First-principles data

At the HSEsol level, SrZn2As2 (space group I4/mmm) shows a calculated min. direct gap of 1.09 eV, a crystallographic density D_x of 5.75 g/cm³ and a decomposition energy (negative if stable) of 77 meV atom⁻¹.
According to r2SCAN meta-GGA, Fe3NiAs4 (space group Pmc2_1) has a max. atomic moment of 2.24 Bohr magnetons and a ferromagnetic stabilization energy relative to the lowest competing magnetic order of -99 meV per magnetic atom.